Formula	Symmetry	Functional	Formation enthalpy [eV per atom]
ThScGe	I4/mmm, #139	DFT-r2SCAN	-0.72
BaAlO(BO3)	Cccm, #66	DFT-r2SCAN	-3.10
LaLuAl2O6	R3, #146	DFT-r2SCAN	-3.56
Re10Ga11Si9	P4, #75	DFT-r2SCAN	-0.27
Li2RhIr	P-3m1, #164	DFT-r2SCAN	-0.22
TiV2Fe5Ge2	R-3m, #166	DFT-r2SCAN	-0.18
Lu2Te3	Fddd, #70	r2SCAN+rVV10	-1.55
CeIr3	Pm-3m, #221	DFT-PBE	-0.52
Ti(SO3)(SO4)	P3, #143	DFT-r2SCAN	-1.87
ScInS2	P63/mmc	r2SCAN+rVV10	-1.52
W5Al2C4	R3m, #160	DFT-r2SCAN	-0.08
ThIrSi	I41md, #109	DFT-r2SCAN	-1.10